L12 Fe$_3$Ge / LDA+SOC / net magnetic moment μ 1.56 μB/atom; vs measured: saturation moment per atom = 1.65 μB (cubic)
Co$_2$Ni$_3$Ag (#123), under biaxial strain of -1.5% in the (001) plane / DFT (PBEsol) / net magnetic moment μ 0.86 μB/atom